Compound & Symmetry & Case & Method & Result \\
\hline
Mo2PtAs & C2/m & (110) surface & r2SCAN meta-GGA & adsorption energy E$_{ads}$ of O at the r2SCAN level -1.25 eV \\
Fe11Co5 & P4/mmm & (110) surface & r2SCAN meta-GGA & adsorption energy E$_{ads}$ of O at the r2SCAN level -1.248 eV \\
GaNiPu & P$\bar{6}$2m & (11$\bar{2}$1) slab & r2SCAN meta-GGA & adsorption energy E$_{ads}$ of O at the r2SCAN level -1.96 eV; adsorption energy E$_{ads}$ of C at the r2SCAN level 2.36 eV; carbon adsorption energy minus oxygen adsorption energy with the r2SCAN meta-GGA functional 4.317 eV \\
WC-type CMo & - & (10$\bar{1}$0) slab & r2SCAN meta-GGA & adsorption energy E$_{ads}$ of O at the r2SCAN level -1.23 eV; adsorption energy E$_{ads}$ of N at the r2SCAN level -1.65 eV; nitrogen adsorption energy minus oxygen adsorption energy with the r2SCAN meta-GGA functional -0.421 eV \\
Fe3Pt4Ag & P4/mmm & (001) surface & r2SCAN meta-GGA & adsorption energy E$_{ads}$ of O at the r2SCAN level 1.80 eV; adsorption energy E$_{ads}$ of N at the r2SCAN level 1.03 eV; nitrogen adsorption energy minus oxygen adsorption energy with the r2SCAN meta-GGA functional -0.768 eV \\
NTaTi & P3m1 & (0001) slab, slab: large & r2SCAN meta-GGA & adsorption energy E$_{ads}$ of O at the r2SCAN level -3.492 eV \\
Co$_{6}$Fe & C2/m & (0 1 0) slab & r2SCAN meta-GGA & adsorption energy E$_{ads}$ of O at the r2SCAN level -0.49 eV \\
HfPtSi & F-43m & (110) surface, slab: large & r2SCAN meta-GGA & adsorption energy E$_{ads}$ of O at the r2SCAN level -2.56 eV \\
CuSe$_{2}$ & Pa$\bar{3}$ & (1 0 0) slab & r2SCAN meta-GGA & adsorption energy E$_{ads}$ of O at the r2SCAN level 1.76 eV; E$_{ads}$ of OOH (r2SCAN) 4.47 eV; ΔE(O*) − ΔE(OOH*) computed with r2SCAN -2.71 eV \\
Pd3Bi2S2 & C2/m & (001) surface & r2SCAN meta-GGA & adsorption energy E$_{ads}$ of O at the r2SCAN level 1.38 eV; E$_{ads}$ of CO (r2SCAN) -0.28 eV; ΔE(O*) − ΔE(CO*) computed with r2SCAN 1.661 eV \\
C$_{2}$MoPr$_{2}$ & P4$_{2}$/mnm & (1 0 0) slab, slab: large & r2SCAN meta-GGA & adsorption energy E$_{ads}$ of O at the r2SCAN level -3.20 eV \\
PtReRh$_{2}$ & P4/mmm & (0 0 1) slab & r2SCAN meta-GGA & adsorption energy E$_{ads}$ of O at the r2SCAN level 0.36 eV; E$_{ads}$ of CO (r2SCAN) -2.15 eV; ΔE(O*) − ΔE(CO*) computed with r2SCAN 2.518 eV \\
Rh7Pt3 & C2/m & - & r2SCAN meta-GGA & adsorption energy E$_{ads}$ of O at the r2SCAN level 0.12 eV; E$_{ads}$ of CO (r2SCAN) -2.18 eV; ΔE(O*) − ΔE(CO*) computed with r2SCAN 2.303 eV \\
rock salt CZr & Fm$\bar{3}$m & (1 0 0) slab, slab: large & r2SCAN meta-GGA & adsorption energy E$_{ads}$ of O at the r2SCAN level -0.304 eV \\
InMoZr$_{2}$ & P4/mmm & (0 0 1) slab & r2SCAN meta-GGA & adsorption energy E$_{ads}$ of O at the r2SCAN level -2.79 eV \\
CsFe$_{2}$S$_{3}$ & Cmcm & (1 1 0) slab, slab: large & r2SCAN meta-GGA & adsorption energy E$_{ads}$ of O at the r2SCAN level 1.907 eV \\
Heusler Co2MnSb & Fm-3m & (110) surface & r2SCAN meta-GGA & adsorption energy E$_{ads}$ of O at the r2SCAN level -0.55 eV; adsorption energy E$_{ads}$ of N at the r2SCAN level -0.53 eV; nitrogen adsorption energy minus oxygen adsorption energy with the r2SCAN meta-GGA functional 0.016 eV \\
Fe5B2 & Cmmm & (111) surface & r2SCAN meta-GGA & adsorption energy E$_{ads}$ of O at the r2SCAN level -1.11 eV; adsorption energy E$_{ads}$ of N at the r2SCAN level -0.97 eV; nitrogen adsorption energy minus oxygen adsorption energy with the r2SCAN meta-GGA functional 0.137 eV \\
NiSn$_{3}$Sr & I4mm & (1 0 0) slab & r2SCAN meta-GGA & adsorption energy E$_{ads}$ of O at the r2SCAN level -0.81 eV; adsorption energy E$_{ads}$ of C at the r2SCAN level 3.39 eV; carbon adsorption energy minus oxygen adsorption energy with the r2SCAN meta-GGA functional 4.20 eV \\
rock salt HfN & - & (1 0 0) slab, slab: large & r2SCAN meta-GGA & adsorption energy E$_{ads}$ of O at the r2SCAN level -1.655 eV \\
FeMn$_{2}$Si & F$\bar{4}$3m & (1 1 0) slab & r2SCAN meta-GGA & adsorption energy E$_{ads}$ of O at the r2SCAN level -1.38 eV; adsorption energy E$_{ads}$ of C at the r2SCAN level 2.00 eV; carbon adsorption energy minus oxygen adsorption energy with the r2SCAN meta-GGA functional 3.38 eV \\
Ti3Nb2B6 & Cmmm & (010) surface, slab: large & r2SCAN meta-GGA & adsorption energy E$_{ads}$ of O at the r2SCAN level -2.183 eV \\
Ge$_{2}$Hf$_{2}$Nb & P4/mbm & (2 1 1) slab & r2SCAN meta-GGA & adsorption energy E$_{ads}$ of O at the r2SCAN level -3.30 eV \\
tetragonal BFe$_{2}$ & I4/mcm & (2 1 1) slab & r2SCAN meta-GGA & adsorption energy E$_{ads}$ of O at the r2SCAN level -0.739 eV \\
BaPd3Bi2 & C2/m & (100) surface & r2SCAN meta-GGA & adsorption energy E$_{ads}$ of O at the r2SCAN level -0.193 eV; E$_{ads}$ of OOH (r2SCAN) 2.25 eV; ΔE(O*) − ΔE(OOH*) computed with r2SCAN -2.44 eV \\
C$_{2}$TaZr$_{2}$ & C2/c & (1 0 $\bar{1}$) slab & r2SCAN meta-GGA & adsorption energy E$_{ads}$ of O at the r2SCAN level -3.383 eV \\
Au$_{2}$Bi$_{4}$K & P4$_{2}$/mnm & (1 0 0) slab, slab: large & r2SCAN meta-GGA & adsorption energy E$_{ads}$ of O at the r2SCAN level 0.85 eV \\
B$_{2}$Mn$_{5}$Si & I4/mcm & (0 0 1) slab & r2SCAN meta-GGA & adsorption energy E$_{ads}$ of O at the r2SCAN level -1.144 eV \\
Fe5SiB2 & I4/mcm & (001) surface & r2SCAN meta-GGA & adsorption energy E$_{ads}$ of O at the r2SCAN level -0.568 eV \\
Mo$_{2}$Ti & I4/mmm & (1 1 0) slab & r2SCAN meta-GGA & adsorption energy E$_{ads}$ of O at the r2SCAN level -2.37 eV; adsorption energy E$_{ads}$ of C at the r2SCAN level 0.22 eV; carbon adsorption energy minus oxygen adsorption energy with the r2SCAN meta-GGA functional 2.59 eV \\
Cu$_{4}$SSe$_{5}$ & Pmmn & (1 0 0) slab & r2SCAN meta-GGA & adsorption energy E$_{ads}$ of O at the r2SCAN level 1.949 eV; E$_{ads}$ of OOH (r2SCAN) 3.95 eV; ΔE(O*) − ΔE(OOH*) computed with r2SCAN -2.00 eV \\
MgNb2Ru3 & P-3m1 & (11-20) surface, slab: large & r2SCAN meta-GGA & adsorption energy E$_{ads}$ of O at the r2SCAN level -1.851 eV \\